Formula & Symmetry & System & Theory & S (undoped, T = 600 K, τ⁻¹ ∝ DOS) [uV/K] \\
\hline
RhBiTe & P2$_{1}$3 & temperature: 600, bands: hse06 & Boltzmann transport with scattering in proportion to the density of states (r²SCAN's bands fitted to HSE06's, with spin-orbit coupling) & 201 \\